GGA-PBEsol run on BaCoNi₃O₈ in R3̄m finished: net moment = 0.07 μB per atom
GGA-PBEsol run on W4GeC in P2/c finished: volume = 15.2 Å³ per atom